Simulation summary

tetragonal InCu2Rh in I-4m2
functional: r2SCAN meta-GGA
DOS near EF (about ±0.2 eV): 0.325 states/eV per atom
mean Fermi speed: 7.855 10⁵ m/s
intraband plasma frequency ωp (isotropic average): 6.190 eV
intraband plasma frequency ωp (E ∥ ab): 5.301 eV
free-carrier plasma energy in the c direction: 7.664 eV
ρ × λ (directional average): 10.44 10⁻¹⁶ Ω m²

tetragonal YGeS in P4/nmm
functional: rMS-RPBEl
DOS near EF (about ±0.2 eV): 0.306 states/eV per atom

tetragonal InCuLa4 in P4/mmm
functional: HSE03
remark: doubtful: it relaxed to a cell whose proportions differ from the given one's by over 8%
DOS near EF (about ±0.2 eV): 1.008 states/eV per atom

RuAl3 in P-3m1
functional: DFT (PBEsol)
DOS near EF (about ±0.2 eV): 0.558 states/eV per atom
intraband plasma frequency ωp (isotropic average): 7.030 eV
intraband plasma frequency ωp (E ∥ ab): 6.674 eV
free-carrier plasma energy in the c direction: 7.694 eV
ρ × λ (directional average): 7.759 10⁻¹⁶ Ω m²
basal-plane resistivity scaling figure of merit (ρ0λ): 8.421 10⁻¹⁶ Ω m²

orthorhombic MoWVSi6 in Fmm2
functional: r2SCAN meta-GGA
DOS near EF (about ±0.2 eV): 0.313 states/eV per atom

tetragonal ordered FeSi0.5Ge0.5 in P4/mmm
functional: DFT (PBEsol)
DOS near EF (about ±0.2 eV): 0.309 states/eV per atom
mean Fermi speed: 2.430 10⁵ m/s
GH: 88.40 GPa
VRH Young's modulus: 235.5 GPa
C11: 345.5 GPa
C12: 215.9 GPa

trigonal Bi2CeAg3 in P-3m1
functional: HISS
DOS near EF (about ±0.2 eV): 0.014 states/eV per atom
largest local magnetic moment (spin contribution): 1.009 μB

MoCu in Pmma
functional: v2-sregTM
DOS near EF (about ±0.2 eV): 0.726 states/eV per atom
mean Fermi speed: 3.791 10⁵ m/s

orthorhombic InMgZr2 in Pmmm
functional: HISS
DOS near EF (about ±0.2 eV): 0.537 states/eV per atom
mean Fermi speed: 4.385 10⁵ m/s
GH: 46.63 GPa
VRH Young's modulus: 119.1 GPa
Poisson's ratio from the Hill-averaged bulk and shear moduli: 0.277
polycrystalline P-wave velocity: 4.974 km s⁻¹

tetragonal CuLa3 in P4/mmm
functional: WC
DOS near EF (about ±0.2 eV): 1.463 states/eV per atom
mean Fermi speed: 3.062 10⁵ m/s

tetragonal V3NbCo4 in I4/mmm
functional: HSE06 hybrid DFT
DOS near EF (about ±0.2 eV): 0.841 states/eV per atom

VGaO3 in R-3, on the lattice of VAlO3
functional: AM05
DOS near EF (about ±0.2 eV): 0.581 states/eV per atom
spin polarization P close to the Fermi level: 98.49 %
largest local magnetic moment (spin contribution): 1.770 μB

orthorhombic AlPd2 in Cmc21
functional: optB86b-vdW
DOS near EF (about ±0.2 eV): 0.320 states/eV per atom

tetragonal Cd4SSe2Te in P4/mmm
functional: DFT-LDA
DOS near EF (about ±0.2 eV): 0.282 states/eV per atom

orthorhombic SnAl5 in Cmmm, in the Al5Ge lattice
functional: AM05
DOS near EF (about ±0.2 eV): 0.399 states/eV per atom

rhombohedral Ru2O3 in R-3c
functional: r²SCAN+D3(BJ)-ATM
DOS near EF (about ±0.2 eV): 0.426 states/eV per atom

hexagonal Ag5Sr in P6/mmm, in the SrMg5 lattice
functional: r²SCAN+SOC
DOS near EF (about ±0.2 eV): 0.392 states/eV per atom

orthorhombic Y2AsSe in Pmmn, in the La2AsSe lattice
functional: DFT-LDA
DOS near EF (about ±0.2 eV): 0.354 states/eV per atom

cubic W5Ti3 in Im-3m
functional: HSE06 hybrid DFT
DOS near EF (about ±0.2 eV): 0.895 states/eV per atom

Mg2ZrN2 in P-3m1, -2% uniaxial strain along [0001]
functional: LDA (VWN)
DOS near EF (about ±0.2 eV): 0.245 states/eV per atom

InSnSb in F-43m, on the lattice of InSnBi
functional: MS-B86bl
DOS near EF (about ±0.2 eV): 0.419 states/eV per atom
mean Fermi speed: 6.456 10⁵ m/s

Zr4C2SSe in P-6m2
functional: r2SCAN meta-GGA
DOS near EF (about ±0.2 eV): 0.205 states/eV per atom

SrCa2Zn2 in Cmmm
functional: PBEsol+U
DOS near EF (about ±0.2 eV): 0.910 states/eV per atom

NiAu3In2 in P-3m1
functional: SCAN+rVV10
DOS near EF (about ±0.2 eV): 0.323 states/eV per atom

hexagonal Ru3Ti in P63/mmc
functional: HISS
DOS near EF (about ±0.2 eV): 0.856 states/eV per atom

orthorhombic IrRu5CrTi in Amm2, under 8 GPa pressure
functional: r2SCAN meta-GGA
DOS near EF (about ±0.2 eV): 0.954 states/eV per atom

trigonal ordered Sn0.375Ge0.25Si0.375 in P3m1, under 1 GPa pressure
functional: HISS
DOS near EF (about ±0.2 eV): 0.082 states/eV per atom

hexagonal BiCa in P63/mmc
functional: r2SCAN meta-GGA
DOS near EF (about ±0.2 eV): 0.335 states/eV per atom
mean Fermi speed: 7.830 10⁵ m/s

ZrAl3-type InPd3, uniaxially strained by -1% along [001]
functional: MGGAC
DOS near EF (about ±0.2 eV): 0.276 states/eV per atom

orthorhombic PtIr3Mo4 in Fmm2
functional: DFT (PBEsol)
DOS near EF (about ±0.2 eV): 0.573 states/eV per atom
GH: 193.3 GPa
VRH Young's modulus: 485.8 GPa
Poisson's ratio from the Hill-averaged bulk and shear moduli: 0.256
polycrystalline P-wave velocity: 5.991 km s⁻¹
transverse sound velocity vt of the polycrystalline aggregate: 3.429 km s⁻¹

hexagonal VSe in P63/mmc
functional: r2SCAN meta-GGA
remark: not the ground state
DOS near EF (about ±0.2 eV): 0.089 states/eV per atom
spin polarization P close to the Fermi level: 36.02 %
largest local magnetic moment (spin contribution): 2.716 μB

tetragonal AlGa2AuAs4 in I-42m
functional: HSE06 hybrid DFT
DOS near EF (about ±0.2 eV): 0.353 states/eV per atom
C11: 61.17 GPa
C12: 82.60 GPa
C13: 61.90 GPa
C33: 112.0 GPa
C44: 26.65 GPa